Simulation summary

At the r2SCAN meta-GGA level, cubic LaCuAuIn (F-43m) shows an average QTAIM atomic volume of La of 20.7 Å³, an average QTAIM atomic volume of Cu of 18.7 Å³, an average QTAIM atomic volume of Au of 25.7 Å³ and an average QTAIM atomic volume of In of 22.3 Å³. According to r2SCAN+U, triclinic Na₂Co(CO₃)₂ (P-1) has an average QTAIM atomic volume of Na of 8.1 Å³, an average QTAIM atomic volume of Co of 9.3 Å³, an average QTAIM atomic volume of C of 3.1 Å³ and an average QTAIM atomic volume of O of 13.8 Å³. According to r2SCAN+U, rhombohedral K₄MnF₆ (R-3c) has an average QTAIM atomic volume of K of 19.2 Å³, an average QTAIM atomic volume of Mn of 9.6 Å³ and an average QTAIM atomic volume of F of 16.3 Å³. According to r2SCAN meta-GGA, orthorhombic K₂RuO₄ (Pnma) has an average QTAIM atomic volume of K of 19.8 Å³, an average QTAIM atomic volume of Ru of 12.6 Å³ and an average QTAIM atomic volume of O of 18.3 Å³. At the r2SCAN+rVV10 level, NpBr2F (R3m) shows an average QTAIM atomic volume of Np of 19.6 Å³, an average QTAIM atomic volume of Br of 36.1 Å³ and an average QTAIM atomic volume of F of 11.3 Å³. At the r2SCAN meta-GGA level, Co3InSn2 (P6/mmm) shows an average QTAIM atomic volume of Co of 13.4 Å³, an average QTAIM atomic volume of In of 21.6 Å³ and an average QTAIM atomic volume of Sn of 20.6 Å³. At the r2SCAN meta-GGA level, monoclinic Er₃Si₃O₁₀F (P2₁/c) shows an average QTAIM atomic volume of Er of 12.5 Å³, an average QTAIM atomic volume of Si of 2.8 Å³, an average QTAIM atomic volume of O of 14.6 Å³ and an average QTAIM atomic volume of F of 12.7 Å³. According to r2SCAN meta-GGA, SrCa3Ir (C2/m) has an average QTAIM atomic volume of Sr of 28.7 Å³, an average QTAIM atomic volume of Ca of 28.0 Å³ and an average QTAIM atomic volume of Ir of 62.5 Å³. At the r2SCAN meta-GGA level, triclinic La₃RuAg (P-1) shows an average QTAIM atomic volume of La of 27.7 Å³, an average QTAIM atomic volume of Ru of 28.3 Å³ and an average QTAIM atomic volume of Ag of 34.8 Å³. At the r2SCAN meta-GGA level, tetragonal Sc₃Pd₁₂Bi (P4/mmm) shows an average QTAIM atomic volume of Sc of 9.9 Å³, an average QTAIM atomic volume of Pd of 17.4 Å³ and an average QTAIM atomic volume of Bi of 18.3 Å³. According to r2SCAN+rVV10, triclinic C₂₆H₂₆Cu₂N₈O₈ (P-1) has an average QTAIM atomic volume of Cu of 11.4 Å³, an average QTAIM atomic volume of C of 9.4 Å³, an average QTAIM atomic volume of O of 15.8 Å³, an average QTAIM atomic volume of N of 12.4 Å³ and an average QTAIM atomic volume of H of 6.0 Å³. According to r2SCAN meta-GGA, orthorhombic LaCo₂Si (Cmcm) has an average QTAIM atomic volume of La of 20.6 Å³, an average QTAIM atomic volume of Co of 16.0 Å³ and an average QTAIM atomic volume of Si of 15.8 Å³. At the r2SCAN meta-GGA level, cubic Cu₃Ga (Pm-3m) shows an average QTAIM atomic volume of Cu of 11.9 Å³ and an average QTAIM atomic volume of Ga of 12.8 Å³. At the r2SCAN meta-GGA level, cubic HfCo₄Au (F-43m) shows an average QTAIM atomic volume of Hf of 12.7 Å³, an average QTAIM atomic volume of Co of 11.9 Å³ and an average QTAIM atomic volume of Au of 19.3 Å³. According to r2SCAN+rVV10, monoclinic IrPdSb₆ (C2/m) has an average QTAIM atomic volume of Ir of 22.9 Å³, an average QTAIM atomic volume of Pd of 20.1 Å³ and an average QTAIM atomic volume of Sb of 26.9 Å³. At the r2SCAN+U level, tetragonal Ac₂NiO₄ (I4/mmm) shows an average QTAIM atomic volume of Ni of 8.2 Å³, an average QTAIM atomic volume of Ac of 20.8 Å³ and an average QTAIM atomic volume of O of 13.1 Å³.